Calculated properties

With HSEsol, we obtain for Sn<sub>2</sub>Te<sub>2</sub>Se (No. 62) a calculated min. direct gap of 0.27 eV, a volumetric mass density of 6.47 g cm⁻³ and an E<sub>hull</sub> (compound itself excluded from the hull) of 42 meV per atom. Calculations on ordered Ba<sub>0.5</sub>Ca<sub>0.5</sub>O (No. 166) with HSE yield a calculated min. direct gap of 3.99 eV. Calculations on In4SiSb2Te (I-42m) with HSE yield a calculated min. direct gap of 0.69 eV and a calculated band gap with SOC of 0.47 eV. With HSE, we obtain for RbBaTaS4 (Pnma) a calculated min. direct gap of 3.43 eV and a calculated band gap with SOC of 3.42 eV. With HSE, we obtain for Y3AlSe6 (Cmc21) a calculated min. direct gap of 2.62 eV and a calculated band gap with SOC of 2.55 eV. With HSE, we obtain for Ga<sub>5</sub>As<sub>3</sub>Te<sub>3</sub> (No. 25) a calculated min. direct gap of 0.36 eV, a calculated band gap with SOC of 0.33 eV, a volumetric mass density of 5.42 g cm⁻³ and an E<sub>hull</sub> (compound itself excluded from the hull) of 18 meV per atom. With HSE, we obtain for Ba5Bi2O2 (Pnma) a calculated min. direct gap of 1.46 eV and a calculated band gap with SOC of 0.94 eV. With HSE, we obtain for SiBr<sub>3</sub>F (No. 62) a calculated min. direct gap of 5.80 eV and a calculated band gap with SOC of 5.73 eV. Calculations on ZnCoF<sub>6</sub> (No. 148) with HSE yield a calculated min. direct gap of 2.53 eV, a volumetric mass density of 3.76 g cm⁻³ and an E<sub>hull</sub> (compound itself excluded from the hull) of 61 meV per atom. With HSE, we obtain for KGeON (No. 29) a calculated min. direct gap of 4.44 eV and a calculated band gap with SOC of 4.44 eV. Calculations on SrZrTeO6 (P312) with HSE yield a calculated min. direct gap of 4.66 eV. Calculations on Na<sub>2</sub>Mo<sub>2</sub>O<sub>5</sub>(SeO<sub>3</sub>)<sub>2</sub> (No. 15) with HSE yield a calculated min. direct gap of 4.04 eV, a calculated band gap with SOC of 4.00 eV, a volumetric mass density of 4.07 g cm⁻³ and an E<sub>hull</sub> (compound itself excluded from the hull) of -18 meV per atom. With HSE, we obtain for Ca<sub>12</sub>PtV<sub>7</sub>O<sub>32</sub> (No. 1) a calculated min. direct gap of 2.06 eV. Calculations on Li<sub>3</sub>AlH<sub>6</sub> (trilithium hexahydroaluminate) (No. 148) with HSE yield a calculated min. direct gap of 4.91 eV. With HSE, we obtain for Cu2HgSnTe3Se (Cm) a calculated min. direct gap of 0.32 eV and a calculated band gap with SOC of 0.13 eV. With HSE, we obtain for Sr2Sc2O5 (C2/m) a calculated min. direct gap of 5.29 eV.